r2SCAN+U+rVV10 predicts that TiGe6NbMoF24 in C2/c, No. 15 (remark: the magnetic order is undecided) has a largest atom-resolved magnetic moment of 1.77 Bohr magnetons, a μ_0M_s of 0.07 T and an energy change from FM to the most stable non-FM ordering of 0.0 meV per magnetic atom.